First-principles data

When the etch step (*O)3Si(CH3) + HF(g) + HF(g) → (*O)3SiF + CH4(g) + HF(g) (HF replacing CH3, with a second HF as the proton's relay) on α-cristobalite SiO2(101) surface with 4.9 Si-CH3 groups per nm² (computational cell spanning 1.63 nm² in the surface plane) is calculated with r2SCAN+rVV10, the length of the new Si-F bond in the product is 1.58 Å.